First-principles data

the reaction MoOBr2* → MoOBr* + Br* on Mo(111) by r2SCAN+rVV10//rev-vdW-DF2 (remark: the same calculation in rev-vdW-DF2 missed its lab check; the saddle has no imaginary mode on a rigid slab) -> E_a from the adsorbed reactant 0.16 eV